Calculated properties

crystal  space group  system  functional  remark  result
initially unpassivated InP(110) with bromine adsorbed to an areal density of 12.2 atoms/nm²  -  1.47 nm² supercell  r2SCAN+rVV10  a rebuilt layer, which a real surface needn't reach; from a provisional projection  mean ICOHP of the intact back bonds to P before the modification (surface In bonded to 1 Br of the added atoms) -4.33 eV; mean ICOHP of the intact back bonds to P after the modification (surface In bonded to 1 Br of the added atoms) -4.12 eV
the gas-phase protolysis CuI + HN(CH3)2 → Cu(N(CH3)2) + HI  -  -  collision-limit rate theory on PBE0-D3(BJ)//ωB97X-D3(BJ)  the same calculation in ωB97M-V missed its lab check on rates; no saddle was found, and the real rate may be far lower; the pair may be trapped as a complex  log10 of an upper bound on the rate constant in cm³ molecule⁻¹ s⁻¹ (100 °C, high-pressure limit) -36.6; log10 of an upper bound on the rate constant in cm³ molecule⁻¹ s⁻¹ (200 °C, high-pressure limit) -30.8; log10 of an upper bound on the rate constant in cm³ molecule⁻¹ s⁻¹ (300 °C, high-pressure limit) -27.1; log10 of an upper bound on the rate constant in cm³ molecule⁻¹ s⁻¹ (400 °C, high-pressure limit) -24.4
an adlayer of atomic C on Al-terminated Ni2Al3(10-11)  -  1.21 nm² cell  rev-vdW-DF2  not checked against measurements  mean formation energy per adsorbate (0.8 per nm², against CH4(g) and H2(g)) 1.08 eV; mean formation energy per adsorbate (4.1 per nm², against CH4(g) and H2(g)) 1.51 eV
zinc(II) sulfide  F4̄3m, No. 216  Ca_Zn at the (111) intrinsic stacking fault, net charge 0 e  PBEsol on r2SCAN geometries  not checked against measurements  segregation energy (on the site nearest the fault plane, negative if bound) -0.090 eV
ferroelectric Pca2_1 Hf₀.₅Zr₀.₅O₂(001) film sandwiched between Ti-terminated TiN(111) electrodes under short-circuit conditions  -  8 cation planes thick, ordered alloy, rock-salt TiN strained to fit the film, single domain, polarization counted from cubic fluorite, with Ge in place of all the outermost cations at its top interface, polarized toward the top interface  r2SCAN+rVV10  the same calculation in HSE06 missed its lab check; an interface reacted  electron barrier (interface that the polarization points away from) 1.03 eV; electron barrier (interface that the polarization points toward) 1.73 eV; hole barrier (interface that the polarization points away from) 3.61 eV; hole barrier (interface that the polarization points toward) 2.92 eV
cleavage of the Ti–O bond of the titanium silicate cluster model Ti(OSiH₃)₂(OH)-OSiH₃ by OH⁻ in water  -  3 extra explicit H2O, [etchant] = 1 M, hydrolysis pathway  LC-ωPBE-D3(BJ)/SMD//B3LYP-D4  this method missed its lab check; the metal has fewer neighbors than in many solids, so may react far more easily than its film; the metal may hold too few waters; ωB97M-V's barriers on metals are below measured ones; forms with a further bridge, which can be much lower, were left out  Gibbs energy barrier at 25 °C (largest rise from the reactants or any minimum reached first) 29.8 kJ/mol; log10 of the Eyring rate per bond in s⁻¹ (25 °C, 1 mol/L of etchant) 7.6
H_i near the Si₃N₄/GaN interfaces (polar faces of GaN)  -  a-Si₃N₄ on N-face GaN(0001̄), interface 2, 4.7 Å into the Si₃N₄, q = +1: bonded to 1 N, q = -1: bonded to 1 Si  DFT-HSE06  one site in one model  net spin moment (charge state +1) 0.00 μB; length of the H atom's shortest bond, to N (charge state +1) 0.999 Å; intrinsic atomic orbital (IAO) charge of the H atom (charge state +1) 0.29 e
α-cristobalite SiO₂(101) with a single-silanol density of 4.9 nm⁻²  -  reaction Ga-O-H* + SiH(NMe2)3 → Ga-O-SiH(NMe2)2* + HNMe2 (next cycle's ligand exchange; following O-H* + GaMe3 → O-GaMe2* + CH4 and then O-GaMe2* + H2O → O-GaMe(OH)* + CH4 and then O-GaMe(OH)* + H2O → O-Ga(OH)2* + CH4; the grafted Ga is bonded to one O and one OH of the surface), cell area 1.63 nm²  r2SCAN+rVV10  not checked against measurements; includes a rearrangement of the surface; the starting surface has a lower form  adsorption energy before reaction (negative if bound) -1.30 eV
bare Mo(110)  -  band of the twist of NH2 bonded to two Mo (mixed with the rock of NH2 bonded to two Mo; wag of NH2 bonded to two Mo; the lower in wavenumber of 2 such; one mode per cell) at the reacting site after the step N2H4 → NH2* + NH2* (N2H4 dissociates at its N-N bond), 1.1 nm² cell  DFT-PBEsol  not checked against measurements; the product may have lower forms  infrared intensity (per cell, field normal to the surface) 0.0 km/mol
otherwise adsorbate-free Ge(001)-(2×1)  -  reaction NH2* → NH* + H* (decomposition of an adsorbed fragment; the group's H moves to a surface Ge atom that is two bonds from its site, and its N atom bonds to a surface Ge atom that is bonded to its site) at neighbouring atoms of two dimers in one row (Ge-NH2 and Ge-H), 2.56 nm² supercell  RPBE//r2SCAN+rVV10  r2SCAN+rVV10 missed its lab check on barriers; a spin crossing wasn't calculated; a state with two lone dangling bonds may have a lower, spin-polarized form; may be too high, as neighbouring dimers tilt alike at a saddle  activation barrier 2.05 eV
rutile SnO2  P42/mnm  vanadium (V, which isn't a vacancy) on Sn's site, charge 0, spin 1/2, about D2h symmetry, nucleus: V with 6 O at 1.95 to 1.97 Å, part of the defect and with the most spin  r2SCAN on HSE06 geometries  transition-metal guests' couplings missed their lab check; the orbital term is left out, and may be large  isotropic ⁵¹V hyperfine coupling a -82.2 MHz; axial ⁵¹V hyperfine coupling b (A∥ = a + 2b) -98.7 MHz
OH-covered bixbyite Y₂O₃(111), bridging OH site density 3.1 per nm²  -  reaction O-H* + Ti(NMe2)4 → O-Ti(NMe2)3* + HNMe2 (first ligand exchange), 1.94 nm² supercell  r2SCAN+rVV10  this method missed its lab check on barriers; a higher saddle may lie on the way; other bonds change too  activation barrier (from the adsorbed state) 1.13 eV; overall barrier (largest rise from any state to a later one, desorption included) 1.13 eV
m-ZrO₂ (space group P21/c) with substitutional Y at 3.12% of cation sites and Cl at 1.56% of anion sites  -  fully relaxed, single Zr₃₁YO₆₃Cl SQS  DFT-HSE06  -  mean static permittivity (at fixed strain) 19.7; lowest principal static permittivity (at fixed strain) 16.6; middle principal static permittivity (at fixed strain) 20.3; highest principal static permittivity (at fixed strain) 22.1
monoclinic zirconium oxide  P2₁/c, No. 14  zirconium-site magnesium (MgZr), net charge -2 e  DFT-HSE06  -  stretching force constant between Mg and O (the 5th nearest O) -0.9 eV/Å²
vanadium disilicide  P6₂22, No. 180  isolated 0.74 nm thick (101̄1) slab, 16-atomic-layer slab with two Si-terminated surfaces, each cleaved 0.60 Å above the underlying Si layer  DFT-r2SCAN  magnetic here, unlike the bulk, perhaps spuriously; functionals differ widely on its moments  density of states at the Fermi level 0.488 states/(eV atom)
3C-carborundum  F4̄3m, No. 216  silicon-site iron (FeSi), 3C polytype, charge +2, spin 1, about Td symmetry, nucleus: C with 4 Si at 1.87 to 1.90 Å, 3.62 Å from the atom with the most spin, mean of 12 alike  DD-PBE0 on HSE06 geometries  may be spin-contaminated  isotropic ¹³C hyperfine coupling a 0.51 MHz; axial ¹³C hyperfine coupling b (A∥ = a + 2b) 0.62 MHz; net spin on the atom (in its Voronoi cell) 0.000 electrons
bare (001) surface of the monoclinic polymorph of HfO₂  -  ordered monolayer of the thiol C11H25NS (R-SH → RS* + H*, R = 11-aminoundecyl, H* on a surface anion), 3.79 molecules/nm², 1 per cell  rev-vdW-DF2  not checked against measurements; the surface may rebuild to a lower form  reaction energy per molecule (from the uncoated surface and the gas, negative if favourable) -2.49 eV; reaction energy per area (from the uncoated surface and the gas, negative if favourable) -9.5 eV/nm²
amorphous phase of In-Ga-Zn-O with 1:3:6 cation stoichiometry  -  H atom (neighbours Zn at 1.68 Å (which has 4 O), Zn at 1.80 Å (3 O); nearest O at 2.28 and 2.40 Å; H at 1.286 Å) at two interstitial H from a split H2 (charge 0; as one H on metal and a hydroxyl; the metals nearest to either H are Zn at 1.7 Å, Zn at 1.8 Å, Ga at 2.3 Å, Zn at 2.5 Å and In at 2.7 Å)  DFT-r2SCAN  such values missed their lab check, which had only other elements; a learned potential made the glass; the sign means little, as η is near 1  quadrupole coupling C_Q of ²H -0.048 MHz; field-gradient asymmetry η 0.90
diamond cubic elemental silicon  Fd3̄m, No. 227  complex formed by carbon in an interstitial position and a substitutional tellurium atom (Cᵢ–Te(Si)), M_tot = 0 μ_B at q = +2, M_tot = 1 μ_B at q = +1  DFT-r2SCAN  this method missed its lab check  transition level above valence band (+2/+1) 0.09 eV; transition level below conduction band (+2/+1) 0.68 eV
reaction TaCpN* → Ta(Cp)* + N* on N-terminated ε-TaN(10-11)  -  -  harmonic transition-state theory on RPBE//rev-vdW-DF2  the saddle has no imaginary mode on a rigid slab  log10 of the forward rate constant in s⁻¹ (200 °C) 3.1; log10 of the forward rate constant in s⁻¹ (300 °C) 4.8; log10 of the forward rate constant in s⁻¹ (400 °C) 6.0; log10 of the backward rate constant in s⁻¹ (300 °C, per site at unit coverages) 9.3
near-interfacial V_O in an amorphous HfO₂/Al₂O₃ bilayer, both layers amorphous  -  4.1 Å from interface 1 in a-HfO₂, coordinated by 3 Hf  DFT-r2SCAN  one site in one model; the same calculation in HSE06 missed its lab check  effective correlation energy U (charge 0) 1.33 eV; effective correlation energy U (charge -1) 0.20 eV
amorphous oxide of In and Ga in the atomic ratio 1:2  -  In atom (bonded to 5 O and 1 H; to 6 O without the defect; 2.11 Å from the defect) at interstitial H (charge -1; as H on metal; nearest metals Ga at 1.7 Å, In at 2.1 Å, Ga at 2.5 Å, Ga at 3.1 Å and Ga at 3.4 Å)  LAK on r2SCAN geometries  such values missed their lab check, which had only other elements; a learned potential made the glass; usually not the lowest form at this charge  quadrupole coupling C_Q of ¹¹⁵In -285 MHz
amorphous phase of In-Ga-Zn-O with 1:1:2 cation stoichiometry  -  O atom (bonded to 1 In, 1 Ga and 1 Zn; 2.93 Å from the defect) at an O vacancy with one H 2.4 Å away (charge -1; as H on metal; the missing O was bonded to 1 In, 1 Ga and 2 Zn; the metals nearest to the vacant site are Zn at 1.5 Å, Zn at 1.6 Å, In at 2.0 Å, Ga at 3.0 Å and Ga at 3.6 Å)  HSE06 on r2SCAN geometries  such values missed their lab check; a learned potential made the glass; it may ionize in a larger cell; metals trap two of the electrons, and in HSE06 such forms are almost never as stable as charge +1; includes a lasting rearrangement of the glass  quadrupole coupling C_Q of ¹⁷O 4.48 MHz
the reaction SiH3SiH2SiH2* → SiH2SiH2* + SiH3* on Si-terminated HfSi(210) (axes b < c < a)  -  -  harmonic transition-state theory on rev-vdW-DF2  this method missed its lab check on barriers; an adsorbate has partly split; no saddle was found on the path  log10 of the forward rate constant in s⁻¹ (200 °C) 9.4; log10 of the forward rate constant in s⁻¹ (300 °C) 10.2; log10 of the forward rate constant in s⁻¹ (400 °C) 10.7
Zn on Ta's site in amorphous Ta40W35Si25  -  mean over sites  PBEsol on r2SCAN geometries  not checked against measurements; a learned potential made the glass; only 2 sites gave a value  substitution energy (against bulk Zn and bulk Ta) 1.03 eV
[Ru(H₂O)₆]²⁺ + I⁻ = [RuI(H₂O)₅]⁺ + H₂O in aqueous solution  -  -  r2SCAN-D4/SMD//B3LYP-D4 with no outer waters  the same calculation in ωB97M-V/SMD missed its lab check; the method's mean absolute error on like measurements is 10.1 log units  log10 of the binding constant at 25 °C 7.9
H₃PO₄-assisted hydrolysis of the Si–N bond in the SiCN cluster model SiF₃-N(CH₃)SiH₃ in aqueous solution  -  associative pathway, 3 additional explicit waters, etchant concentration 1 mol/L  ωB97M-V/SMD//B3LYP-D4  this method missed its lab check  electronic energy of the third intermediate relative to the separated reactants (adduct) -122.4 kJ/mol; electronic energy of the fourth transition state relative to the separated reactants (Si-O breaks and H transfer) -69.6 kJ/mol; electronic energy of the fourth intermediate relative to the separated reactants (adduct) -92.6 kJ/mol; electronic energy of the product complex relative to the separated reactants -106.8 kJ/mol
single Co adatom on Cu(111) with Cr in a quarter of its top layer  -  -  transition-state theory on r2SCAN+rVV10 with PBEsol's prefactor  not checked against measurements; functionals disagree on its spin; the added element's arrangement is assumed; the prefactor is assumed, and may be tenfold off  rate per path of exchange with a surface atom (25 °C) 0.014 s⁻¹; rate per path of exchange with a surface atom (100 °C) 9.1 s⁻¹; rate per path of exchange with a surface atom (250 °C) 14000 s⁻¹; rate per path of exchange with a surface atom (400 °C) 830000 s⁻¹
wurtzite aluminium nitride  -  complex formed by aluminum-site hafnium and aluminum-site hafnium (HfAl–HfAl), charge -1, spin 1/2, about Cs symmetry, nucleus: N with 2 Al at 1.77 to 1.83 Å and 2 Hf at 2.09 Å, 2.09 Å from the atom with the most spin  r2SCAN on HSE06 geometries  the sign means little, as η is near 1  quadrupole coupling eQVzz/h of ¹⁴N -0.72 MHz
an O vacancy near the interface of Al2O3 on As-terminated In0.5Ga0.5As(001)  -  5.2 Å into the amorphous Al2O3 from interface 1, the upper As-terminated (001) face of In0.5Ga0.5As against Al2O3, total charge 0, reaction: the O vacancy + H2 → 2 H on its cations  HISS + transition-state theory with a kT/h prefactor  one path at one site in one model; not checked against measurements  log10 of the zero-point-corrected forward rate per second (at 125 °C) 7.5; log10 of the zero-point-corrected forward rate per second (at 400 °C) 9.9; log10 of the zero-point-corrected reverse rate per second (at 125 °C) -12.8; log10 of the zero-point-corrected reverse rate per second (at 400 °C) -2.1
gas-phase reaction Hf(CH₃O)₃F + CH₃OH → Hf(CH₃O)₄ + HF  -  -  transition-state theory with Eckart tunneling on PW6B95-D3(BJ)//ωB97X-D3(BJ)  the same calculation in ωB97M-V missed its lab check on rates; in ωB97M-V at 300 °C it's limited by the products' separation, so only an upper bound  log10 of the rate constant in cm³ molecule⁻¹ s⁻¹ (100 °C, high-pressure limit) -17.3; log10 of the rate constant in cm³ molecule⁻¹ s⁻¹ (200 °C, high-pressure limit) -16.0; log10 of the rate constant in cm³ molecule⁻¹ s⁻¹ (300 °C, high-pressure limit) -15.4; log10 of the rate constant in cm³ molecule⁻¹ s⁻¹ (400 °C, high-pressure limit) -15.1
shorted capacitor of polar (Pca21) Hf0.5Zr0.5O2 (001) on Ti-ended TiN(111) and under Pd(111)  -  8 cation planes thick, ordered alloy, rock-salt TiN and fcc Pd strained to fit the film, abrupt single-domain model, polarization counted from cubic fluorite, polarized toward the top interface  LDA on r2SCAN+rVV10 geometries  not checked against measurements; the top electrode is strained by up to 5.4%  out-of-plane electric field in the film (negative if it opposes the polarization) 11.7 MV/cm